corundum-type Rh2O3 / HSE06@PBE / computed energy gap: 1.95 eV [experiment: optical gap 1.22 eV (corundum, 298 K, indirect, reflectance)]
TiHfY2O7 (Cm), ε_biax = -2% in the (010) plane / HSE03 / computed energy gap: 5.57 eV
Na2S (P6_3/mmc), at 8 GPa / HSE06@PBE / computed energy gap: 3.36 eV
NbHfCN (R3m), at 5 GPa / DFT-r2SCAN / computed energy gap: 0.00 eV
Ir4ScLa (F-43m) / optB88-vdW / computed energy gap: 0.00 eV
wurtzite BN / DFT (LDA) / computed energy gap: 5.04 eV [experiment: BN (hexagonal, P63/mmc): band gap 6.4 eV (approximate)]
Ga8Se7S (P3m1) / PBE0@PBE / computed energy gap: 2.15 eV
ZrGeO4 (I41/a) / HSE06@PBE / computed energy gap: 5.77 eV
Al2FeRu (P4/mmm), at 6 GPa / DFT-r2SCAN / computed energy gap: 0.00 eV
PdMg4O6 (R-3c) / DFT-PBEsol / computed energy gap: 1.93 eV
Si3GeSn2 (I-4m2), at 1 GPa / DFT-PBEsol / computed energy gap: 0.20 eV
RuZrC (P-62m), ε_biax = -2.4% in the (11-20) plane / BLYP / computed energy gap: 0.00 eV